Calculated properties

TiMo (C2/m), +2.25% uniaxial strain along [001] by PET-OMat-S (machine-learned potential) => energy relative to the unstrained cell 3.005 meV/atom, uniaxial stress, positive in tension 2.669 GPa
γ-lithium arsenate, (001) plane strained biaxially by -0.75% by PBE => calculated smallest direct gap 4.179 eV